Q: What does DFT (LDA) give for monolayer MoSe₂ on monolayer WSe₂ in the antiparallel AbA BaB configuration (stacking order: bottom → top, anions: uppercase, lattices: strained to match, doping: symmetric dual gate, carrier temperature: 300 K, geometry: fixed) (remark: not checked against measurements)?
A: The carrier fraction in layer 1 (counted from the bottom) at 0.3×10¹³ cm⁻² electron doping is 0.32, the carrier fraction in layer 2 (counted from the bottom) at 0.3×10¹³ cm⁻² electron doping is 0.68, the carrier fraction in layer 1 (counted from the bottom) at 1×10¹³ cm⁻² electron doping is 0.33, the carrier fraction in layer 2 (counted from the bottom) at 1×10¹³ cm⁻² electron doping is 0.67, the carrier fraction in layer 1 (counted from the bottom) at 3×10¹³ cm⁻² electron doping is 0.35 and the carrier fraction in layer 2 (counted from the bottom) at 3×10¹³ cm⁻² electron doping is 0.65.

Task: estimate the DFT (r2SCAN) result for an O atom (bonded to 4 In; 3.03 Å from the defect) at an O vacancy holding one H (charge -1; as H on metal; the missing O was bonded to 3 In; nearest metals In at 2.1 Å, In at 2.4 Å, In at 2.5 Å, In at 3.2 Å and In at 3.6 Å) in amorphous In2O3 (remark: not checked against measurements; a learned potential made the glass; it may ionize in a larger cell; metals trap two of the electrons, and in HSE06 such forms are almost never as stable as charge +1; includes a lasting rearrangement of the glass; without the cell's charged background, about 0.2 eV higher per unit of positive charge; with the core hole its sign may differ).
Answer: ΔEB(O 1s, initial state) with respect to the pristine-film O average -0.21 eV and initial-state O 1s core-level binding energy shift relative to the same atom in the defect-free structure -0.15 eV

Q: What does harmonic transition-state theory on rev-vdW-DF2 give for the dissociation of adsorbed CH₃NCH into adsorbed CH₃NC and H on Ru(0001) (remark: this method missed its lab check on barriers)?
A: The log10 k_fwd (s⁻¹) at 200 °C is 7.0, the log10 k_fwd (s⁻¹) at 300 °C is 8.1, the log10 k_fwd (s⁻¹) at 400 °C is 9.0 and the log10 of the backward rate constant in site⁻¹ s⁻¹ at 300 °C and unit coverages is 6.9.

Q: What does r2SCAN on r2SCAN+rVV10 geometries give for a C atom (bonded to 2 H, and to 2 Ru and Al of the surface) of intact adsorbed CH2 on clean RuAl(110) (adsorption density 1.00 nm⁻²)?
A: The net Bader charge of the carbon atom in the ground state is -0.68 e, the QTAIM charge of C in the presence of the core hole, including the hole's charge is -1.26 e and the gain in QTAIM electron population of the adsorbate due to the core hole (exaggerates the charge transfer) is 0.88.